a mean-field microkinetic model on rev-vdW-DF2 (worse than guessing on published processes) run on Ru(acac)3-based thermal ALD of ruthenium on ruthenium (10-15) with B2H6 as the reactant gas, doses: 10 Pa for 2 s then 100 Pa for 10 s, with 5 s purges, acac: acetylacetonate (remark: this model missed its lab check; every site acts as a step edge in the model; the precursor already loosens a ligand as it lands; the model has no sink for the precursor's carbon, so any that stays limits growth; saturation is unsure, as dense layers rebuild the surface; no growth of Ru, with solid B6O favoured; that may be false, as this functional puts deposition too far uphill) finished: net Ru gain per ALD cycle at a substrate temperature of 100 °C = 0.00 atoms/nm²